First-principles data

bare Ru(0001), reaction Hf(NEtMe)4 → C12H31HfN4* + H* (by C-H scission; Hf(NEtMe)4 = tetrakis(ethylmethylamido)hafnium) at a full inhibitor layer of aniline (bound by aniline → C6H6N* + ½ H2; 1.9 per nm²), 1.57 nm² cell by r2SCAN+rVV10 => reacting C-H distance at the transition state 1.70 Å, reacting H-Ru distance at the transition state 1.68 Å, reacting C-Ru distance at the transition state 2.51 Å
bare W(110), reaction HfCp(NMe2)3 → C11H22HfN3* + H* (by C-H scission; HfCp(NMe2)3 = (cyclopentadienyl)tris(dimethylamido)hafnium) at a full inhibitor layer of iodoethane (bound by EtI → C2H4* + I* + ½ H2; 2.7 per nm²), less one molecule per cell,, 1.48 nm² cell by r2SCAN+rVV10 (remark: an unconfirmed saddle; the inhibitors move aside, over an unknown barrier; the reference layer relaxed to a lower form) => reacting C-H distance at the transition state 1.44 Å, reacting H-W distance at the transition state 1.84 Å, reacting C-W distance at the transition state 2.25 Å
Mo(110) (clean surface), reaction Mo(PhEt)2 → C16H19Mo* + H* (by C-H scission; Mo(PhEt)2 = bis(ethylbenzene)molybdenum) at a full inhibitor layer of trimethoxy(propyl)silane (bound by Si(nPr)(OMe)3 → SiC5H13O2* + CH2O* + ½ H2; 2.0 per nm²), 1.54 nm² cell by r2SCAN+rVV10 (remark: an unconfirmed saddle) => reacting C-H distance at the transition state 1.59 Å, reacting H-Mo distance at the transition state 1.94 Å, reacting C-Mo distance at the transition state 2.65 Å
Cu(111) (clean surface), reaction Hf(NMe2)4 → C8H23HfN4* + H* (by C-H scission; Hf(NMe2)4 = tetrakis(dimethylamido)hafnium) at a full inhibitor layer of (dimethylamino)dimethyl(octyl)silane (bound by SiMe2(nOct)(NMe2) → SiC12H28N* + ½ H2; 1.3 per nm²), 1.48 nm² cell by r2SCAN+rVV10 (remark: an unconfirmed saddle; the inhibitors move aside, over an unknown barrier) => reacting C-H distance at the transition state 2.04 Å, reacting H-Cu distance at the transition state 1.86 Å, reacting C-Cu distance at the transition state 3.09 Å
clean TiN (100) facet, reaction Mo(NMe2)4 → C8H23MoN4* + H* (by C-H scission, on the surface's metal atoms; Mo(NMe2)4 = tetrakis(dimethylamido)molybdenum) at a full inhibitor layer of bis(dimethylamino)dimethylsilane (bound by SiMe2(NMe2)2 → SiC4H12N* + C2H6N*; 1.1 per nm²), less one molecule per cell,, 1.78 nm² cell by r2SCAN+rVV10 => reacting C-H distance at the transition state 1.63 Å, reacting H-Ti distance at the transition state 1.86 Å, reacting C-Ti distance at the transition state 2.33 Å
bare C54-phase TiSi2(001), reaction Hf(NMe2)4 → C8H23HfN4* + H* (by C-H scission; Hf(NMe2)4 = tetrakis(dimethylamido)hafnium) at a full inhibitor layer of acetylacetone (enol) (bound by Hacac → C5H7O2* + H*; 2.6 per nm²), 1.57 nm² cell by r2SCAN+rVV10 (remark: the slab has a lower form) => reacting C-H distance at the transition state 1.91 Å, reacting H-Ti distance at the transition state 1.92 Å, reacting C-Si distance at the transition state 4.21 Å
Pt(111) (clean surface), reaction Ru(tmm)(CO)3 → C7H5O3Ru* + H* (by C-H scission; Ru(tmm)(CO)3 = tricarbonyl(trimethylenemethane)ruthenium) at a full inhibitor layer of butanethiol (bound by BuSH → C4H9S* + ½ H2; 5.4 per nm²), less one molecule per cell,, 1.67 nm² cell by r2SCAN+rVV10 (remark: an unconfirmed saddle) => reacting C-H distance at the transition state 1.61 Å, reacting H-Pt distance at the transition state 1.71 Å, reacting C-Pt distance at the transition state 2.05 Å
bare NiAl(110), reaction Hf(NMe2)4 → C8H23HfN4* + H* (by C-H scission; Hf(NMe2)4 = tetrakis(dimethylamido)hafnium) at a full inhibitor layer of aniline (bound by aniline → C6H6N* + ½ H2; 4.3 per nm²), 0.92 nm² cell by r2SCAN+rVV10 (remark: an unconfirmed saddle; the inhibitors move aside, over an unknown barrier) => reacting C-H distance at the transition state 1.56 Å, reacting H-Al distance at the transition state 2.53 Å, reacting C-Al distance at the transition state 3.94 Å